* BaAg2VS4 (I222): DFT (r2SCAN) (remark: without LO-TO splitting) highest Γ-point phonon frequency 420 cm^-1
* perovskite YCrO3: r²SCAN+U (remark: without LO-TO splitting) highest Γ-point phonon frequency 704 cm^-1
* SrGaTeO5 (C2/c, No. 15): DFT (r2SCAN) (remark: has imaginary modes; without LO-TO splitting) highest Γ-point phonon frequency 703 cm^-1
* Cs2PtH6 (Fm-3m): DFT (r2SCAN) (remark: without LO-TO splitting) highest Γ-point phonon frequency 2125 cm^-1
* Al2(PO4)(OH)3 (C2/m): DFT (r2SCAN) (remark: without LO-TO splitting) highest Γ-point phonon frequency 3702 cm^-1
* BaAsF (Cmcm, No. 63): r²SCAN+rVV10 (remark: without LO-TO splitting) highest Γ-point phonon frequency 252 cm^-1
* Sn2H3CPO3Cl2 (P-1, No. 2): r²SCAN+rVV10 (remark: without LO-TO splitting) highest Γ-point phonon frequency 3135 cm^-1
* BaCuCoF6 (C2): r²SCAN+U (remark: without LO-TO splitting) highest Γ-point phonon frequency 474 cm^-1
* CdCrF6 (R-3, No. 148): r²SCAN+U (remark: without LO-TO splitting) highest Γ-point phonon frequency 630 cm^-1
* RbMnO2 (P-1, No. 2): r²SCAN+U (remark: without LO-TO splitting) highest Γ-point phonon frequency 643 cm^-1
* V6O13 (Fmmm, No. 69): r²SCAN+U (remark: has imaginary modes; without LO-TO splitting) highest Γ-point phonon frequency 905 cm^-1
* MgGaAlTeSe3 (P1): r²SCAN+rVV10 (remark: without LO-TO splitting) highest Γ-point phonon frequency 360 cm^-1